Formula & System & Theory & Remark & log10 kf(200 °C) in s⁻¹ & log10 kf(300 °C) in s⁻¹ & log10 kf(400 °C) in s⁻¹ & log10 of the reverse rate constant in s⁻¹ at 300 °C, per site at unit coverages \\
\hline
reaction RuO(chd)* → Ru(chd)* + O* on Ru(10-11) & chd: 1,3-cyclohexadiene & harmonic transition-state theory on r2SCAN+rVV10//rev-vdW-DF2 & the same calculation in rev-vdW-DF2 missed its lab check on barriers & 7.9 & 8.9 & 9.6 & 6.8 \\
CCHCHC(O)CHC* → CCHC(O)CHCC* + H* on Mo(110) & - & harmonic transition-state theory on RPBE//rev-vdW-DF2 & - & 4.6 & 6.1 & 7.2 & 4.6 \\